Calculated properties

| Formula | Symmetry | Functional | Remark | Alloy formation enthalpy from the R-3 parent compounds Cu2HfBr6 and Li2HfBr6 [meV/atom] |
|---|---|---|---|---|
| rhombohedral LiCuHfBr6 | No. 146 | HSE06 | doubtful: it includes the strain energy of another functional's geometry | -2.853 |